Computed values

According to PW6B95-D3(BJ)//ωB97X-D3(BJ), the prereaction complex for MoOF$_{4}$(g) + Si(OCH$_{3}$)(OSiH$_{3}$)$_{3}$(g) → MoO(CH$_{3}$O)F$_{3}$(g) + SiF(OSiH$_{3}$)$_{3}$(g) (singlet; second reactant: a molecular model of a methoxy group; surface modeled: silica) (remark: not checked against measurements) has an enthalpy at 298 K relative to the separated reactants of -78.9 kJ/mol.
According to PBE0-D3(BJ)//ωB97X-D3(BJ), the pre-reactive complex of the abstraction WF$_{6}$ + H → WF$_{5}$ + HF in the gas phase (multiplicity: doublet) (remark: not checked against measurements; strong spin-orbit coupling is left out) has an enthalpy at 298 K relative to the separated reactants of 0.0 kJ/mol.
At the r²SCAN-D4//ωB97X-D3(BJ) level, the precursor complex in the gas-phase ligand metathesis of SiCl$_{4}$ with Al(C$_{2}$H$_{5}$)$_{3}$ giving SiCl$_{3}$CH$_{2}$CH$_{3}$ and Al(C$_{2}$H$_{5}$)$_{2}$Cl (total electron spin 0) (remark: not checked against measurements) shows an enthalpy at 298 K relative to the separated reactants of -18.9 kJ/mol.
According to PW6B95-D3(BJ)//ωB97X-D3(BJ), the precursor complex in the gas-phase ligand metathesis of BCl$_{3}$ with SiH$_{3}$N(CH$_{3}$)$_{2}$ giving BCl$_{2}$N(CH$_{3}$)$_{2}$ and SiH$_{3}$Cl (total electron spin 0) (remark: not checked against measurements) has an enthalpy at 298 K relative to the separated reactants of -97.0 kJ/mol.
At the PBE0-D3(BJ)//ωB97X-D3(BJ) level, the reactant complex of the gas-phase protolysis Pt(acac)2 + HCl → Pt(acac)Cl + Hacac (singlet; Hacac: acetylacetone (enol), acac: acetylacetonate) (remark: not checked against measurements) shows an enthalpy at 298 K relative to the separated reactants of -31.0 kJ/mol.
According to ωB97M-V//ωB97X-D3(BJ), the reactant complex of the gas-phase ligand exchange Mo(CH2CHCH2)Cp(CO)2 + AlCl3 → Mo(CH2CHCH2)Cl(CO)2 + AlCpCl2 (total electron spin 0) (remark: not checked against measurements) has an enthalpy at 298 K relative to the separated reactants of -104.3 kJ/mol.
According to PW6B95-D3(BJ)//ωB97X-D3(BJ), the reactant complex (RC) of MoOCl$_{4}$(g) + cyclo[OSiH$_{2}$OSiH$_{2}$OSiH$_{2}$OSiH$_{2}$](g) → MoO(OSiH$_{2}$OSiH$_{2}$OSiH$_{2}$OSiH$_{2}$Cl)Cl$_{3}$(g) (singlet; second reactant: a molecular model of a siloxane ring of four Si; surface modeled: silica) (remark: not checked against measurements) has an enthalpy at 298 K relative to the separated reactants of -47.1 kJ/mol.
According to ωB97M-V//ωB97X-D3(BJ), the reactant complex of the gas-phase oxidative addition Ir(MeCp) + SiH2Cl2 → IrH(SiHCl2)(MeCp) (triplet state) (remark: not checked against measurements; strong spin-orbit coupling is left out) has an enthalpy at 298 K relative to the separated reactants of -105.9 kJ/mol.
At the PBE0-D3(BJ)//ωB97X-D3(BJ) level, the reactant complex of the gas-phase reaction Ru(C2H5)Cp(CO) + cyclo[NHSiH2NHSiH2] → RuH(cyclo[NSiH2NHSiH2])(C2H5)Cp(CO) (singlet; second reactant: a molecular model of a silazane ring of two Si; surface modeled: silicon nitride) (remark: not checked against measurements; a structure keeps a stray imaginary mode) shows an enthalpy at 298 K relative to the separated reactants of -109.9 kJ/mol.
At the PW6B95-D3(BJ)//ωB97X-D3(BJ) level, the precursor complex in the gas-phase ligand metathesis of YCl$_{3}$ with Al(CH$_{3}$)$_{3}$ giving Y(CH$_{3}$)Cl$_{2}$ and Al(CH$_{3}$)$_{2}$Cl (total electron spin 0) (remark: not checked against measurements) shows an enthalpy at 298 K relative to the separated reactants of -76.1 kJ/mol.
According to PW6B95-D3(BJ)//ωB97X-D3(BJ), the reactant complex of the gas-phase ligand exchange Si(CH3)3(N(CH3)2) + BH3 → SiH(CH3)3 + BH2N(CH3)2 (total electron spin 0) (remark: not checked against measurements) has an enthalpy at 298 K relative to the separated reactants of -141.3 kJ/mol.
At the ωB97M-V//ωB97X-D3(BJ) level, the reactant-side complex (gas-phase protolysis, Zn(CH$_{3}$)$_{2}$ + N$_{2}$H$_{4}$ → Zn(NH$_{2}$NH)(CH$_{3}$) + CH$_{4}$) (total electron spin 0) (remark: not checked against measurements) shows an enthalpy at 298 K relative to the separated reactants of -36.8 kJ/mol.
According to r²SCAN-D4//ωB97X-D3(BJ), the reactant complex of the gas-phase oxidative addition Rh(acac) + SiH2Cl2 → Rh(SiH2Cl)(acac)Cl (triplet; acac: acetylacetonate) (remark: not checked against measurements; a ground state's spin is unsure) has an enthalpy at 298 K relative to the separated reactants of -160.0 kJ/mol.
According to PW6B95-D3(BJ)//ωB97X-D3(BJ), the reactant complex of the gas-phase abstraction Ni(tmeda)Cl2 + CH3 → Ni(CH3N(CH2)CH2CH2N(CH3)CH3)Cl2 + CH4 (doublet; tmeda: tetramethylethylenediamine) (remark: not checked against measurements; spin-contaminated) has an enthalpy at 298 K relative to the separated reactants of -63.1 kJ/mol.
According to PBE0-D3(BJ)//ωB97X-D3(BJ), the reactant complex of the gas-phase ligand exchange SiH3N(CH3)2 + AlH(CH3)2 → SiH4 + Al(N(CH3)2)(CH3)2 (total electron spin 0) (remark: not checked against measurements) has an enthalpy at 298 K relative to the separated reactants of -99.4 kJ/mol.
According to ωB97M-V//ωB97X-D3(BJ), a reaction intermediate for the protolytic cleavage RhCl(CO)$_{2}$ + N$_{2}$H$_{4}$ → Rh(NH$_{2}$NH)(CO)$_{2}$ + HCl (gas phase) (multiplicity = 1, with the newly formed Rh-N bond, the pre-existing H-N bond and no other reacting bond) (remark: not checked against measurements) has an enthalpy at 298 K relative to the separated reactants of -61.7 kJ/mol.
At the PW6B95-D3(BJ)//ωB97X-D3(BJ) level, the post-reaction complex of the ligand exchange VOCl$_{3}$ + Zn(C$_{2}$H$_{5}$)$_{2}$ → VO(C$_{2}$H$_{5}$)Cl$_{2}$ + Zn(C$_{2}$H$_{5}$)Cl in the gas phase (total electron spin 0) (remark: not checked against measurements) shows an enthalpy at 298 K relative to the separated reactants of -96.1 kJ/mol.
According to ωB97M-V//ωB97X-D3(BJ), the product complex of the gas-phase reaction HfCp2Cl2 + cyclo[NHSiH2NHSiH2] → Hf(cyclo[NSiH2NHSiH2])Cp2Cl + HCl (singlet; second reactant: a molecular model of a silazane ring of two Si; surface modeled: silicon nitride) (remark: not checked against measurements; a structure keeps a stray imaginary mode) has an enthalpy at 298 K relative to the separated reactants of 32.8 kJ/mol.
At the ωB97M-V//ωB97X-D3(BJ) level, the product adduct in the gas-phase ligand-exchange reaction of RhCl3 with Zn(C2H5)2 to give Rh(C2H5)Cl2 and Zn(C2H5)Cl (calculated as a singlet) (remark: not checked against measurements; a ground state's spin is unsure) shows an enthalpy at 298 K relative to the separated reactants of -351.3 kJ/mol.
According to ωB97M-V//ωB97X-D3(BJ), the reactant complex of the gas-phase abstraction Ru(CH3)Cp(CO)2 + H → Ru(CH2)Cp(CO)2 + H2 (multiplicity: doublet) (remark: not checked against measurements) has an enthalpy at 298 K relative to the separated reactants of 0.9 kJ/mol.
According to ωB97M-V//ωB97X-D3(BJ), the reactant complex of the gas-phase abstraction WH2Cp2 + Cl → WHCp2 + HCl (doublet) (remark: not checked against measurements; strong spin-orbit coupling is left out) has an enthalpy at 298 K relative to the separated reactants of -159.1 kJ/mol.
According to PW6B95-D3(BJ)//ωB97X-D3(BJ), the pre-reaction complex of the gas-phase silylation Ni(CH$_{2}$CHCH$_{2}$)$_{2}$ + Si$_{2}$H$_{6}$ → Ni(CH$_{2}$CHCH$_{2}$)(SiH$_{3}$) + SiH$_{3}$CH$_{2}$CHCH$_{2}$ (total electron spin 0) (remark: not checked against measurements) has an enthalpy at 298 K relative to the separated reactants of -2.5 kJ/mol.
According to PBE0-D3(BJ)//ωB97X-D3(BJ), the product complex for the gas-phase protonolysis reaction HfF$_{4}$ + HCl → HfClF$_{3}$ + HF (total electron spin 0) (remark: not checked against measurements) has an enthalpy at 298 K relative to the separated reactants of -15.4 kJ/mol.
At the PBE0-D3(BJ)//ωB97X-D3(BJ) level, an intermediate of the gas-phase abstraction RhCl3 + CH3 → RhCl2 + CH3Cl (doublet, with both the old and the new bonds) (remark: not checked against measurements; a ground state's spin is unsure) shows an enthalpy at 298 K relative to the separated reactants of -194.7 kJ/mol.
According to r²SCAN-D4//ωB97X-D3(BJ), an intermediate of the gas-phase oxidative addition Rh(acac)(CO) + CH4 → RhH(acac)(CH3)(CO) (singlet, with both the old and the new bonds; acac: acetylacetonate) (remark: not checked against measurements) has an enthalpy at 298 K relative to the separated reactants of -64.3 kJ/mol.
According to ωB97M-V//ωB97X-D3(BJ), the prereaction complex for Al(CH$_{3}$)$_{3}$(g) + Si(OCH$_{3}$)(OSiH$_{3}$)$_{3}$(g) → Al(CH$_{3}$O)(CH$_{3}$)$_{2}$(g) + Si(CH$_{3}$)(OSiH$_{3}$)$_{3}$(g) (singlet; second reactant: a molecular model of a methoxy group; surface modeled: silica) (remark: not checked against measurements) has an enthalpy at 298 K relative to the separated reactants of -79.4 kJ/mol.
According to PW6B95-D3(BJ)//ωB97X-D3(BJ), the product complex of the gas-phase protolysis Ru(EtCp)2 + HCl → Ru(EtCp)Cl + EtCpH (singlet; EtCpH: 1-ethylcyclopentadiene) (remark: not checked against measurements) has an enthalpy at 298 K relative to the separated reactants of 33.2 kJ/mol.
According to ωB97M-V//ωB97X-D3(BJ), the pre-reaction adduct in the vapor-phase ligand substitution WF$_{6}$ + SiH$_{3}$N(CH$_{3}$)$_{2}$ → W(N(CH$_{3}$)$_{2}$)F$_{5}$ + SiH$_{3}$F (total electron spin 0) (remark: not checked against measurements) has an enthalpy at 298 K relative to the separated reactants of -26.0 kJ/mol.
At the ωB97M-V//ωB97X-D3(BJ) level, the post-reaction complex of the ligand exchange WCl$_{6}$ + AlI$_{3}$ → WCl$_{5}$I + AlClI$_{2}$ in the gas phase (total electron spin 0) (remark: not checked against measurements) shows an enthalpy at 298 K relative to the separated reactants of -50.4 kJ/mol.
According to r²SCAN-D4//ωB97X-D3(BJ), the reactant complex of the gas-phase abstraction MoI4 + SiH3 → MoI3 + SiH3I (quartet) (remark: not checked against measurements) has an enthalpy at 298 K relative to the separated reactants of -62.7 kJ/mol.
At the ωB97M-V//ωB97X-D3(BJ) level, the reactant complex of the gas-phase silylation CuCl + SiH2Cl2 → Cu(SiHCl2) + HCl (singlet) (remark: not checked against measurements) shows an enthalpy at 298 K relative to the separated reactants of -80.0 kJ/mol.
At the PBE0-D3(BJ)//ωB97X-D3(BJ) level, an intermediate of the gas-phase oxidative addition Ni(CO)3 + SiH4 → NiH(SiH3)(CO)3 (singlet, with both the old and the new bonds) (remark: not checked against measurements) shows an enthalpy at 298 K relative to the separated reactants of -34.4 kJ/mol.